Calculated properties

formula  symmetry  system  method  remark  result  experimental value
Ga$_5$AlN$_5$P  R3, rhombohedral  neutral nitrogen vacancy (site 3 of 3), 24-atom host supercell, chemical potentials taken from the elemental phases  MACE-MPA-0 (machine-learned potential)  -  formation energy E$_f$ 2.8 eV  -
Sn$_3$Se$_2$Te  Immm, orthorhombic  (100) facet, 4.4 Å slab  PBE  -  electron affinity 3.7 eV  -
ordered Sn$_{0.2}$Si$_{0.8}$C  P3m1, trigonal  neutral silicon-on-carbon antisite defect (site 4 of 5), 40-atom host supercell  PBEsol  -  average outward movement of the atoms coordinating the defect site 0.218 Å; maximum change in position of a host atom 0.284 Å  -
chalcopyrite ZnGeP$_2$  -  -  PBEsol  -  formation energy from the elements -0.2 eV per atom  formation enthalpy = -96.7 kJ/mol, or -0.251 eV/atom
CoAuTl$_2$Al$_2$  R$\bar{3}$m, rhombohedral  (11$\bar{2}$0) facet, 6.3 Å slab  SevenNet-l3i5 (machine-learned potential)  -  surface energy per unit area 0.8 J m⁻²  -
ordered Ge$_{0.5}$Si$_{2.5}$N$_4$  Pm, monoclinic  neutral nitrogen vacancy (site 8 of 8), 28-atom host supercell, chemical potentials taken from the elemental phases  PBE  doubtful  formation energy E$_f$ 3.0 eV  -
B1 LiCl  -  (001) facet, 15.4 Å slab  PBE  -  ionization potential 7.1 eV  -
wurtzite AlSb  P63mc  (11-20) surface, 13.0 Å film  r2SCAN  -  ionization potential 5.1 eV  AlSb (phase not stated): ionisation energy = 5.22 eV (photothreshold)
ordered InP$_{0.4}$As$_{0.6}$  R3m, rhombohedral  (11$\bar{2}$0) facet, 8.6 Å slab  r2SCAN  -  electron affinity 4.0 eV  -
ScAlN2  P4/mmm  (110) surface, 12.8 Å film  r2SCAN  -  calculated energy gap 1.6 eV  -
layered hexagonal AlN  -  (11$\bar{2}$0) facet, 16.5 Å slab  revPBE  -  calculated energy gap 2.1 eV  bulk AlN (phase not stated): band gap = 6.2 eV (298 K, second group's measurement, ±0.1 eV, optical absorption)
CoNiSi$_2$  -  (010)-cut slab, ~12 Å thick, indexed on the ordered crystal's axes  PBE  -  work function 4.2 eV  -
ordered Ta$_{0.25}$Nb$_{0.75}$  Fm$\bar{3}$m, cubic  neutral tantalum vacancy, supercell size: 32 atoms, chemical potential limit: Ta-rich  PET-OMat-S (machine-learned potential)  -  formation energy E$_f$ 2.4 eV  -
ordered NbAs$_{0.5}$P$_{0.5}$  Pmm2, orthorhombic  (100) facet, 8.4 Å slab  PBEsol  -  work function 4.7 eV  -
Mo$_3$SSe$_3$Te$_2$  -  neutral selenium vacancy (site 2 of 3) in a sheet, 27-atom host supercell  HSE06@PBE  doubtful  ionization potential 5.4 eV  -
MoSeTe  P$\bar{6}$m2, hexagonal  neutral tellurium-on-molybdenum antisite defect (next to 6 Se), 24-atom host supercell, chemical potentials taken from the elemental phases  LDA  doubtful: it includes the strain energy of another functional's geometry  formation energy E$_f$ 4.0 eV  -
pyrite-type NiS$_2$  -  cobalt incorporated on the nickel sublattice, site fraction 1/8  PBEsol  -  substitutional energy -0.4 eV  -
NiAl$_3$  R$\bar{3}$m, rhombohedral  (11$\bar{2}$0) facet, 5.6 Å slab  vdW-DF-cx  doubtful: it includes the strain energy of another functional's geometry  surface energy per unit area 1.6 J m⁻²  -
ordered Cd$_{0.5}$Hg$_{0.5}$S  R3m, rhombohedral  -  PBE  -  a-axis length 4.217 Å; lattice parameter c 20.60 Å; ρ 5.920 g/cc; average nearest-neighbor distance 2.575 Å; minimum interatomic distance 2.570 Å  -
ZrO$_2$  Ccce, orthorhombic  fluorine incorporated on the oxygen sublattice, -3.6% (110) epitaxial strain, dopant fraction 1/16  SevenNet-0 (machine-learned potential)  -  substitutional energy 0.6 eV  -
reidite (ZrSiO4)  I41/a  (001) surface, 10.5 Å film  PBEsol  -  average nearest-neighbor distance 1.742 Å; film thickness (nucleus to nucleus) 9.545 Å; minimum interatomic distance 1.667 Å  -
ordered Ti$_{0.5}$Zr$_{0.5}$N  P4/mmm, tetragonal  (110) facet, 6.6 Å slab  PET-OMAD-S (machine-learned potential)  -  surface energy per unit area 1.3 J m⁻²  -
monoclinic CuF2  P21/c  (010) surface, 9.3 Å film  PBE  doubtful  surface energy per unit area 0.5 J m⁻²  -
TiSnSe$_4$  P3m1, trigonal  neutral selenium vacancy (site 3 of 4), 24-atom host supercell, chemical potentials taken from the elemental phases  LDA  doubtful: it includes the strain energy of another functional's geometry  formation energy E$_f$ 1.3 eV  -